{"formula": "Nb-substituted In2O3 (Ia-3, 1.56% of In atoms replaced, dopant density 4.8×10²⁰ cm⁻³)", "case": "periodic neutral impurity centers of point group 2, first coordination shell of 6 O, pristine r2SCAN lattice vectors, non-SOC calculation", "xc": "LAK on r²SCAN geometries", "remark": "not checked against measurements", "mean energy of the lowest Nb d level in the conduction band above the valence band edge [eV]": 3.59, "E_d,min − E_V for the lowest Nb d level in the conduction band [eV]": 3.49, "top of the lowest niobium d level in the conduction band relative to the valence band maximum [eV]": 3.77, "filling of the lowest Nb d level in the conduction band [%]": 0.0, "niobium share of the lowest Nb d band in the conduction band [%]": 65}
{"formula": "o-phase Hf0.5Zr0.5O2 MIM stack (TiN(111) electrodes, O excess of 5.6 atoms nm⁻²)", "case": "O atom (bonded to 1 Hf at 2.10 Å, 2 Zr at 2.10 to 2.19 Å and 1 Mg at 2.11 Å; bonded to the added Mg; 3.8 Å into the orthorhombic Hf0.5Zr0.5O2 from the electrode's outer plane that the polarization points towards) at Mg on Hf's site (3.0 Å into the orthorhombic Hf0.5Zr0.5O2 from the electrode's outer plane that the polarization points towards) in a stack", "xc": "PBEsol ΔSCF on r²SCAN geometries", "remark": "atoms' shifts narrowly missed their lab check; one small model of the interface; the oxide has a head-to-head domain wall; the oxide's binding energies are probably too high", "O 1s BE (vs. E_F, calibrated to one measured line) [eV]": 531.63}
{"formula": "AlN (aluminum nitride)", "case": "point defect Al_N, M_tot = 3 μ_B at q = +1, M_tot = 2 μ_B at q = 0", "xc": "HISS", "remark": "this method missed its lab check", "(+/0) CTL above the VBM [eV]": 4.06, "(+/0) CTL below the CBM [eV]": 2.56}
{"formula": "BN (boron nitride)", "sg": "F-43m", "case": "nearest-neighbor C_N–C_B pair, minimum-energy configuration at every charge state", "xc": "HSE06", "remark": "not checked against measurements", "thermodynamic transition level ε(+1/0) relative to the valence band maximum at a hydrostatic volumetric strain of -1.5% [eV]": 0.055, "thermodynamic transition level ε(+1/0) relative to the valence band maximum at a hydrostatic volumetric strain of +1.5% [eV]": 0.090, "E_v-referenced +1/0 charge-state transition energy at -2% biaxial strain in the (001) plane, most favourable orientation [eV]": 0.033, "E_v-referenced +1/0 charge-state transition energy at +2% biaxial strain in the (001) plane, most favourable orientation [eV]": 0.003, "ε(+1/0) − E_VBM for the lowest-energy orientation under [110] uniaxial stress at -1% strain [eV]": 0.048, "ε(+1/0) − E_VBM for the lowest-energy orientation under [110] uniaxial stress at +1% strain [eV]": 0.051}
{"formula": "amorphous multicomponent oxide with In, Ga and Zn cations in a mole ratio of 1:1:2", "case": "O atom (bonded to 4 Zn; 3.06 Å from the defect) at an O vacancy holding one H (charge +1; as H on metal; the missing O was bonded to 2 Ga and 1 Zn; nearest metals Ga at 1.7 Å, Zn at 2.1 Å, Ga at 2.4 Å, Zn at 3.5 Å and Zn at 3.6 Å)", "xc": "LAK on r²SCAN geometries", "remark": "such values missed their lab check; a learned potential made the glass", "C_Q(¹⁷O) [MHz]": 1.98}
{"formula": "V_O near the SiO2/4H-SiC(1-100) interface", "case": "layer: amorphous SiO2, distance from interface 1: 2.0 Å, bonded atoms: 2 Si", "xc": "TASK", "remark": "one site in one model; shallow levels aren't counted; a nearby site is lower; a lower state of another sort isn't counted; the carrier is trapped on other atoms nearby", "most stable defect charge state at the valence-band edge of 4H-SiC [e]": 0.00, "stable charge state at the CBM of 4H-SiC [e]": -1}
{"formula": "the reaction Al(CH3)3Br* → Al(CH3)3* + Br* on Al-terminated D023-ZrAl3(110)", "xc": "harmonic transition-state theory on RPBE//rev-vdW-DF2", "remark": "only an estimate, as no saddle converged", "decadic logarithm of the forward rate coefficient in s⁻¹ at 200 °C": 11.0, "decadic logarithm of the forward rate coefficient in s⁻¹ at 300 °C": 11.2, "decadic logarithm of the forward rate coefficient in s⁻¹ at 400 °C": 11.3, "log10 of the reverse rate constant in s⁻¹ at 300 °C, per site at unit coverages": 9.6}
{"formula": "amorphous Ga-Zn mixed oxide with a molar Ga-to-Zn ratio of 2:1", "case": "O atom (bonded to 1 Ga and 3 Zn; 2.47 Å from the defect) at an O vacancy (charge 0; the missing O was bonded to 2 Ga and 1 Zn; nearest metals Zn at 1.6 Å, Ga at 1.7 Å, Ga at 2.4 Å, Ga at 3.1 Å and Ga at 3.2 Å)", "xc": "r2SCAN", "remark": "not checked against measurements; a learned potential made the glass; with the core hole its sign may differ", "initial-state contribution to the O 1s binding energy shift from the average over O atoms in the defect-free film [eV]": 0.59, "defect-induced initial-state shift in the O 1s binding energy of the same atom [eV]": 0.45}
{"formula": "one O2 molecule on free-standing 1L 1H-MoS2 with a closest-spaced pair of S vacancies, one in the upper and one in the lower face", "case": "at the equilibrium physisorption geometry", "xc": "r²SCAN+rVV10", "remark": "the molecule can also react with the sheet", "O-O bond length in the molecule [Å]": 1.226, "largest sheet-atom displacement [Å]": 0.00, "total magnetic moment [μ_B]": 2}
{"formula": "periodic anatase TiO2/SiO2 (100) heterostructure", "case": "2 and 1 cation planes in turn, stress-free, space group P1, the ideal anatase cell's axes", "xc": "LDA", "remark": "not checked against measurements", "unit cell parameter a [Å]": 3.481, "length of lattice vector b [Å]": 3.736, "c-axis lattice constant [Å]": 9.960, "formula unit volume V_fu [Å³]": 32.39, "largest deviation of α, β or γ from 90° [deg]": 0.4}
{"formula": "amorphous multicomponent oxide with In, Ga and Zn cations in a mole ratio of 5:1:3", "case": "O atom (neighbours Ga at 1.81 Å (which has 4 O), In at 2.10 Å (6 O), In at 2.27 Å (5 O); 3.37 Å from the defect) at an O vacancy (charge 0; the missing O was bonded to 4 In; nearest metals In at 1.8 Å, In at 1.9 Å, In at 1.9 Å, In at 3.6 Å and In at 3.7 Å), 1 eV broadening, energies calibrated against the measured ZnO peak", "xc": "LAK with a full core hole on r²SCAN geometries", "remark": "such values missed their lab check; a learned potential made the glass", "photon energy at which the O K-edge absorption cross section first reaches 0.25 Mb [eV]": 531.66, "O K-edge XAS centroid (528–548 eV) [eV]": 538.38, "energy position of peak 1 of 2 in the O K-edge X-ray absorption near-edge structure [eV]": 533.6, "O K-edge absorption peak energy (2nd of 2 peaks) [eV]": 537.9}
{"formula": "bare (11-20) face of 4H-SiC", "case": "C atom (in C2H6Ga; bonded to 3 H and Ga; one of 2 alike) of reacted GaMe3 (split into C2H6Ga (on C) and CH3 (on Si)), coverage = 0.93/nm2", "xc": "r²SCAN on r²SCAN+rVV10 geometries", "remark": "other products may be lower", "Bader charge on C in the ground state [e]": -0.40, "final-state Bader charge of C, including the core-hole charge [e]": -1.25, "ΔN_Bader of the adsorbate (core-hole state minus ground state, overestimates charge transfer)": 0.26, "spread of the C 1s initial-state shifts across like atoms (highest minus lowest) [eV]": 0.12}
{"formula": "the reaction Al(C2H5)3* → Al(C2H5)2* + C2H5* on Al/Ni-terminated NiAl(110) precovered with 3.0 (EtCp) per nm²", "case": "1.64 nm² cell", "xc": "rev-vdW-DF2", "remark": "this method missed its lab check on clean surfaces' barriers; it may split as it lands", "energy barrier for the surface reaction from the adsorbed initial state [eV]": 1.56}
{"formula": "Ge(100)-(2×1) with one SH and one H on each dimer, all SH on the same side of the dimer row", "case": "etch step (*Ge)2(*GeH)Ge(SH) + HCl(g) → (*Ge)(*GeH)GeCl(SH) + *GeH (HCl breaking the Ge-Ge back bond), Ge site with initial Ge–S 2.26 Å and Ge–Ge 2.45/2.46/2.50 Å, 1.28 nm² cell", "xc": "ωB97M-V//r²SCAN+rVV10", "remark": "r2SCAN+rVV10 missed its lab check on barriers; a lower path may exist", "activation barrier relative to the adsorbed state [eV]": 1.47, "energy of the TS referenced to the separated reactants [eV]": 1.24, "reverse barrier [eV]": 0.82, "overall energy barrier (largest energy rise from any state to any later state) [eV]": 1.47}
{"formula": "the reaction CH* → C* + H* on Rh(211) precovered with 5.6 C per nm²", "case": "1.07 nm² cell", "xc": "r²SCAN+rVV10//rev-vdW-DF2", "remark": "not checked against measurements; the layer rearranges into a lower form than its reference; the layer has a lower arrangement that the search missed; the slab's lower magnetic state isn't used", "ΔE of reaction with adsorbates at infinite separation [eV]": 0.28}
{"formula": "cubic Y2O3", "sg": "Ia-3", "case": "F on O's site next to N on O's site, charge +1, spin 1/2, about C1 symmetry, nucleus: Y with 4 O at 2.16 to 2.30 Å, 1 N at 2.31 Å and 1 F at 2.53 Å, 2.31 Å from the atom with the most spin", "xc": "r²SCAN on HSE06 geometries", "local spin population from Voronoi analysis [electrons]": -0.006}
{"formula": "Ru(0001)-(2×2) with 0.25 ML of O in hcp sites", "case": "O atom (bonded to P, and to Ru of the surface) of intact adsorbed BuPO3H2, coverage = 0.57/nm2", "xc": "RPBE ΔSCF on r²SCAN+rVV10 geometries", "remark": "its lab check passed, but had no case like this", "O 1s binding energy (referenced to the Fermi level, calibrated to one measured line) [eV]": 531.07}
{"formula": "gaseous MoF4Cl", "case": "name: chlorotetrafluoromolybdenum", "xc": "G0W0@ωB97X-D3(BJ)//ωB97X-D3(BJ)", "remark": "not checked against measurements", "electron binding energy of occupied level 19, numbered downward from the highest with degenerate levels taken together [eV]": 26.1, "electron binding energy of occupied level 20, numbered downward from the highest with degenerate levels taken together [eV]": 35.7, "electron binding energy of occupied level 21, numbered downward from the highest with degenerate levels taken together [eV]": 36.4, "electron binding energy of occupied level 22, numbered downward from the highest with degenerate levels taken together [eV]": 37.5}
{"formula": "CH3NCH2 on Co/Si-terminated CoSi(100) with 12.8 preadsorbed Si atoms per nm²", "case": "in-plane cell area 1.17 nm²", "xc": "RPBE//rev-vdW-DF2", "remark": "the same calculation in rev-vdW-DF2 missed its lab check on clean surfaces", "binding energy to the surface (negative if bound) [eV]": -1.07, "ΔΔE_ads vs. clean surface (positive = weaker binding) [eV]": -0.17}
{"formula": "amorphous In-Ga oxide (In:Ga = 2:1)", "case": "In atom (bonded to 6 O; 3.91 Å from the defect) at interstitial H (charge +1; as a hydroxyl; nearest metals Ga at 2.3 Å, In at 2.4 Å, Ga at 2.6 Å, In at 3.0 Å and In at 3.4 Å)", "xc": "LAK on r²SCAN geometries", "remark": "such values missed their lab check, which had only other elements; a learned potential made the glass; the sign means little, as η is near 1", "quadrupole coupling constant C_Q of ¹¹⁵In [MHz]": 146}
{"formula": "low-density a-InGaZnO4 model with ρ = 4.75 g·cm⁻³", "case": "mean spectrum of 64 random O atoms, 1 eV-broadened spectrum of the pristine material, energy-calibrated to the exp. ZnO peak", "xc": "r²SCAN with half a core hole", "remark": "not checked against measurements; a learned potential made the glass", "O K-edge XAS cross section at the maximum of the sole peak [Mb]": 0.95}
{"formula": "fragmentation of adsorbed Si3H8 into adsorbed SiH3SiHSiH3 and one hydrogen adatom on the Si-terminated (111) face of C54 TiSi2 precovered with bromine at an areal density of 8.8 atoms/nm²", "case": "in-plane cell area 1.36 nm²", "xc": "harmonic transition-state theory on optB88-vdW//rev-vdW-DF2", "remark": "the same calculation in rev-vdW-DF2 missed its lab check on clean surfaces' barriers; the layer has a lower arrangement that the search missed; the surface itself rearranges; counts from the reactant's rearranged layer; the top may be too high, as its layer is in a higher form than the reactant's; the search may have missed a lower arrangement of the layer; may include a further rebuilding of the surface; the layer is metastable", "base-10 logarithm of the reaction probability per incident gas molecule at 300 °C, if not blocked by the layer": -19.8}
{"formula": "aqueous cleavage of the Ge-Si bond of Ge(OH)2-Si on an edge of a ten-atom cage cut from silicon and capped with H, as on a (100) face, with Si elsewhere (a cluster model of SiGe) by HF2⁻", "case": "3 extra explicit H2O, [etchant] = 1 M, associative pathway", "xc": "ωB97M-V/SMD//B3LYP-D4", "remark": "this method missed its lab check", "free energy of the pre-reaction complex with respect to the isolated reactants at 25 °C [kJ/mol]": 15.0, "G_rel of the 1st TS (forming Ge–F bond, 25 °C, zero at separated reactants) [kJ/mol]": 45.8, "ΔG(INT1, adduct) at 25 °C relative to separated reactants [kJ/mol]": 32.1, "G(TS2) − G(separated reactants) for the Ge–Si bond-breaking step at 25 °C [kJ/mol]": 103.3, "relative Gibbs energy ΔG of INT2 (bond cleaved, incoming group bound to the central atom, 25 °C, separated reactants as zero) [kJ/mol]": 97.0, "ΔG(TS3, 3 H transfers) vs. separated reactants at 25 °C [kJ/mol]": 122.3}
{"formula": "beta-Si3N4", "sg": "P63/m", "case": "Al on Si's site next to Si on N's site, charge +1, spin 1/2, on the N site with 3 Si at a mean 1.73 Å, about C1 symmetry, nucleus: Al with 3 N at 1.77 to 1.79 Å and 1 Si at 2.49 Å, part of the defect, 2.49 Å from the atom with the most spin", "xc": "HSE06", "remark": "this charge is never the stable one; the isotropic part lacks core polarization", "isotropic hyperfine parameter a for ²⁷Al [MHz]": -7.78, "axial part b of the aluminum-27 hyperfine interaction (A∥ = A_iso + 2b) [MHz]": 9.15}